compound, symmetry, case, theory, result
Co1 Ge2 Pt3 Si2, "Pm, #6", -, PBE, density of states within about 0.2 eV of the Fermi energy 0.316 states/eV per atom
TaWS3Se, P3m1, -1% biaxial strain in the (0001) plane, PBE+D3(BJ), density of states within about 0.2 eV of the Fermi energy 0.434 states/eV per atom; E_strained − E_unstrained 3.474 meV/atom; mean in-plane stress σ_∥ (positive = tensile) -2.800 GPa